Computed values

* RuMgY2Cl (space group P4/nmm): r²SCAN+rVV10 density 4.93 g/cm³, cohesive energy 4.56 eV/atom, states at Fermi level 0.459 per eV per atom